Simulation summary

Compound  Symmetry  Functional  Remark  Maximum zone-center phonon frequency (no LO-TO splitting) [cm^-1]
CaPb2S3  P-3m1  SevenNet-0 (machine-learned potential)  without LO-TO splitting  265
VAl4  I4/m  PET-OMat-S (machine-learned potential)  without LO-TO splitting  344